Task: estimate the vdW-DF-C09 result for Cu3O (P-31m) (at 6 GPa).
Answer: V/N 10.3 A^3/atom

Task: estimate the optPBE-vdW result for BeCdSeTe (Pmm2) (ε_biax = +1% in the (100) plane).
Answer: V/N 26.6 A^3/atom